compound; symmetry; case; functional; remark; result
Cu2HgBr4; I-42m; -; PBEsol0; -; computed E_gap 1.67 eV
SnFe4Ti2C; P4/mmm; -1.2% biaxial strain in the (100) plane; DFT (r2SCAN); -; "N(E_F) 0.049 states/eV per atom; E_strain 4.272 meV atom⁻¹; average in-plane stress (tensile positive) -4.952 GPa"
Cd3SeTe2; P3m1; -2.4% uniaxial strain along [0001]; HSE06@PBE; -; computed smallest direct gap 1.132 eV
BiSbTe3; R3m; +2.25% uniaxial strain along [1-100]; PBEsol+D3(BJ); -; average volume per atom 31.9 Å³ per atom
InKSe2; P-4m2; -; SevenNet-l3i5 (machine-learned potential); -; enthalpy of formation -0.85 eV per atom
MoCrTi4N6; C2/m; +2.4% uniaxial strain along [100]; DFT-PBEsol; -; average volume per atom 9.3 Å³ per atom
LiSbS2; Pmmm; -; DFT-PBEsol; -; lowest optical phonon frequency at Γ (imaginary shown as negative) -80.01 cm^-1
TaSi2CGe2; P3m1; -3% biaxial strain in the (0001) plane; MACE-MPA-0 (machine-learned potential); -; average volume per atom 17.1 Å³ per atom
TiBa2SbS6; P-3m1; -; PET-OMAD-S (machine-learned potential); -; lowest optical phonon frequency at Γ (imaginary shown as negative) 19.34 cm^-1
FeCl2; -; ultrathin sheet, on the lattice of FeBr2; MS2; -; "density of states N(E) averaged over approximately E_F ± 0.2 eV 1.038 states/eV per atom; spin polarisation of the electronic states near the Fermi level -100 %; largest local magnetic moment (spin contribution) 3.517 μ_B"
3C-SiC; F-43m; -1.5% uniaxial strain along [110]; DFT-PBE; -; "E_strain 3.468 meV atom⁻¹; σ_uniaxial (tensile > 0) -7.061 GPa"
CsRb; P4/mmm; -3.6% biaxial strain in the (001) plane; optB86b-vdW; -; average volume per atom 95.0 Å³ per atom
cubic K2SiF6; Fm-3m; +1.6% uniaxial strain along [001]; PBE+D3; doubtful; direction-averaged hole mass m_h (harmonic mean) 5.373 m_0
HfSnO4; P-42_1m; -; DFT-PBEsol; -; "calculated density 8.084 g/cm^3; average nearest-neighbor distance 2.070 angstrom; lattice parameter along the a axis 4.800 angstrom; unit-cell parameter c 6.441 angstrom; average of the 6 shortest interatomic distances from the Hf site 2.083 angstrom"
Sn5C3; P-43m; -; DFT-PBEsol; -; K_0 91 GPa
Ni2Co3Si10; R-3m; -1.6% biaxial strain in the (11-20) plane; DFT-PBE; -; average volume per atom 12.7 Å³ per atom
TiSiC2; P3m1; -; DFT (LDA); -; computed E_gap 1.11 eV
FeNi; P-6m2; -2.4% uniaxial strain along [1-100], other dimensions held; DFT-PBEsol; doubtful; density of states N(E) averaged over approximately E_F ± 0.2 eV 0.904 states/eV per atom
ZrHfAl4C5; R3m; -0.75% uniaxial strain along [11-20]; DFT-PBE; -; average volume per atom 12.0 Å³ per atom
NaMg4LaAs4; P2/m; -; PET-OMat-S+D3(BJ) (machine-learned potential); without LO-TO splitting; highest phonon wavenumber at q = 0 (without LO–TO splitting) 307 cm^-1
SiAl2; P-3m1; on the lattice of GaAl2; DFT-PBE; -; lowest optical phonon frequency at Γ (imaginary shown as negative) 68.12 cm^-1
SiGe7; Cm; -1% biaxial strain in the (010) plane; DFT-PBE; -; computed E_gap 0.00 eV
MoSeTe; -; ultrathin sheet; DFT-PBE; doubtful; VBM depth below vacuum 4.14 eV
In3PSb2; I4/mmm; -0.8% uniaxial strain along [100]; revPBE; -; density of states N(E) averaged over approximately E_F ± 0.2 eV 0.582 states/eV per atom